Computed values

compound	symmetry	theory	remark	conduction-band effective mass [m₀]
CaSr3BaTe5	Cm	r2SCAN	doubtful	0.37
Al3InPSb3	R3m	OFR2	-	0.18
Bi2AlScO6	Cm	r2SCAN	-	0.85
Rb4HCl3	Cmmm	r²SCAN+D3(BJ)-ATM	doubtful	0.93
ScYSbAsO8	I-4m2	HISS	-	0.58
SrGeSeO6	P312	rMGGAC	-	0.61
AlBNAs	R3m	MS2	-	0.35
scandium niobate (ScNbO4)	C2/m	r²SCAN+D3(BJ)-ATM	-	1.03
AlNbO4	F-43m	PBEsol	-	2.30
Mg3RbCsSiAs4	P2	r2SCAN	doubtful	0.45
Zn4MgSeTe4	R3m	PBEsol	-	0.12
MgSnF6	P312	r2SCAN	-	0.63